Calculated properties

reaction Ru(EtCp)2* → Ru(EtCp)* + (EtCp)* on Ru(0001) precovered with 5.0 O per nm², lateral cell area: 1.59 nm²
functional: rev-vdW-DF2
remark: this method missed its lab check on clean surfaces' barriers; a lower path, on which other bonds change too, may exist; the path may rise further; any barrier to entering the layer is left out; only an estimate, as no saddle converged
TS energy vs. gas-phase reactant: 0.30 eV

the reaction MoO2Cl2* → MoOCl2* + O* on Mo(110) precovered with 8.0 Cl per nm², 1.12 nm² cell
functional: r2SCAN+rVV10//rev-vdW-DF2
remark: the same calculation in rev-vdW-DF2 missed its lab check on clean surfaces' barriers; the saddle has no imaginary mode on a rigid slab; the layer rearranges into a higher form than its reference, and a lower one may exist
TS energy vs. gas-phase reactant: -1.08 eV
E_TS(covered) − E_TS(clean), both relative to the gas phase: 4.13 eV

the reaction Al(acac)Cl2* → Al(acac)Cl* + Cl* on Al-terminated θ-CuAl2(001), acac: acetylacetonate
functional: r2SCAN+rVV10//rev-vdW-DF2
remark: the same calculation in rev-vdW-DF2 missed its lab check
TS energy vs. gas-phase reactant: -1.85 eV

*SiI₃N(C(CH₃)(NCH₃))(CH₃) → *Me-amd + *SiI₃ on NiSi(111) (Ni/Si-term.), Me-amd: N,N'-dimethylacetamidinate
functional: RPBE//rev-vdW-DF2
remark: a lower path, on which other bonds change too, may exist; only an estimate, as no saddle converged
TS energy vs. gas-phase reactant: 1.75 eV

the reaction AlHCl2* → AlHCl* + Cl* on Co(0001)
functional: rev-vdW-DF2
remark: this method missed its lab check; the path may not begin at the reactant's pose; the top lies below the separated reactants or products
TS energy vs. gas-phase reactant: -1.83 eV

reaction Rh(C2H4)2(Cp)* → Rh(cyclo[CCHCHCHCH])(C2H4)2* + H* on Rh(111) precovered with 5.1 H per nm², lateral cell area: 1.57 nm²
functional: rev-vdW-DF2
remark: this method missed its lab check on clean surfaces' barriers; any barrier to entering the layer is left out
TS energy vs. gas-phase reactant: -0.77 eV

reaction RhCl3* → RhCl2* + Cl* on Si-terminated MnP-type RhSi(011) (axes b < a < c) precovered with 3.8 N(CH3)2 per nm², lateral cell area: 1.58 nm²
functional: RPBE//rev-vdW-DF2
remark: the layer rearranges into a higher form than its reference, and a lower one may exist
TS energy vs. gas-phase reactant: -1.99 eV
E_TS(covered) − E_TS(clean), both relative to the gas phase: 0.90 eV

elementary step AlH₂(CH₂CHCH₂)* → AlH₂* + CH₂CHCH₂* on IrAl(110) with mixed Al/Ir termination
functional: RPBE//rev-vdW-DF2
remark: the barrier may be far too high, as the path may not begin at the reactant's lowest pose; an earlier saddle may be higher
TS energy vs. gas-phase reactant: -1.18 eV

surface reaction SiF₄_ads → SiF₃_ads + F_ads on Ir(211) with 16.4 × 10¹⁴ cm⁻² of preadsorbed Si, lateral cell area: 1.09 nm²
functional: RPBE//rev-vdW-DF2
remark: the layer is metastable
TS energy vs. gas-phase reactant: 1.14 eV
E_TS(covered) − E_TS(clean), both relative to the gas phase: 0.04 eV

step Al(Me-amd)I2_ads → Al(Me-amd)I_ads + I_ads over Al/Sc-terminated Al₃Sc(111), Me-amd: N,N'-dimethylacetamidinate
functional: rev-vdW-DF2
remark: this method missed its lab check
TS energy vs. gas-phase reactant: -1.96 eV

SiH₂Cl₂(ads) → SiHCl₂(ads) + H(ads) on Ti₅Si₃(0001) with mixed Si/Ti termination
functional: RPBE//rev-vdW-DF2
remark: the saddle has no imaginary mode on a rigid slab; its magnetic state may differ from rev-vdW-DF2's; the program warned about an electronic state; it probably has a faster way to split
TS energy vs. gas-phase reactant: -1.24 eV

reaction Ru(CO)4* → Ru(CO)3* + CO* on Al-terminated RuAl(100) precovered with 3.7 C2H5 per nm², lateral cell area: 1.07 nm²
functional: r2SCAN+rVV10//rev-vdW-DF2
remark: the same calculation in rev-vdW-DF2 missed its lab check on clean surfaces' barriers; the layer rearranges into a higher form than its reference, and a lower one may exist
TS energy vs. gas-phase reactant: -2.62 eV
E_TS(covered) − E_TS(clean), both relative to the gas phase: 0.52 eV

dissociation of adsorbed CH₃CH(CH₃)CH₃ into CH₃CH(CH₂)CH₃* and H* on Al-terminated Al₃Ta(110)
functional: RPBE//rev-vdW-DF2
TS energy vs. gas-phase reactant: 1.98 eV

breakup of surface-bound SiCl₃CH₃ into surface-bound SiCl₂CH₃ and Cl fragments on (021)-oriented, Si-terminated C49 TiSi₂ (crystal axes chosen so that a < c < b)
functional: RPBE//rev-vdW-DF2
TS energy vs. gas-phase reactant: 1.46 eV

the reaction SiClI3* → SiI3* + Cl* on Si-terminated tetragonal MoSi2(112)
functional: optB88-vdW//rev-vdW-DF2
remark: the same calculation in rev-vdW-DF2 missed its lab check; the barrier may be far too high, as the path may not begin at the reactant's lowest pose; DFT didn't follow the whole path; an earlier saddle may be higher
TS energy vs. gas-phase reactant: -1.27 eV

reaction Co(iPr-amd)2* → Co(CH3CH(CH3)NC(CH2)NCH(CH3)CH3)(iPr-amd)* + H* on Si-terminated CoSi2(111) precovered with 5.4 Cl per nm², 1.49 nm² cell, iPr-amd: N,N'-diisopropylacetamidinate
functional: r2SCAN+rVV10//rev-vdW-DF2
remark: the same calculation in rev-vdW-DF2 missed its lab check on clean surfaces' barriers; may be bound too weakly, as this method favours another spin
TS energy vs. gas-phase reactant: -0.06 eV